Co (space group Fm-3m), adsorbed atomic Cl on the (111) surface, hcp-hollow adsorption of Cl at a close-packed step (type B, triangular microfacet), binding to 1 Co in the edge row and 2 in the terrace, Cl–Cl spacing 7.3 Å along the step, unreconstructed vicinal (332) with 11.3 Å terraces by DFT-PBEsol (remark: not checked against measurements; on a coarse k-mesh; may be a saddle) → E − E(most stable step site) 0.29 eV